{"compound": "reaction Ir(CH2CHCHCH2)(Cp)* + O* → Ir(CH2CHCHCH2)* + cyclo[CH(O)CHCHCHCH]* on Ir(100)", "method": "optB88-vdW//rev-vdW-DF2", "remark": "the same calculation in rev-vdW-DF2 missed its lab check; the path may rise further; only an estimate, as no saddle converged", "activation energy E_a (reference: reactants adsorbed separately) [eV]": 0.33}
{"compound": "the reaction Rh(CH2CHCH2)3* + H* → Rh(CH2CHCH2)2* + CH3CHCH2* on Rh(211) precovered with 11.2 H per nm²", "system": "1.78 nm² cell", "method": "optB88-vdW//rev-vdW-DF2", "remark": "the same calculation in rev-vdW-DF2 missed its lab check on clean surfaces' barriers; a lower path, on which other bonds change too, may exist; the barrier may be too low, as DFT didn't follow the whole path", "activation energy E_a (reference: reactants adsorbed separately) [eV]": 0.44}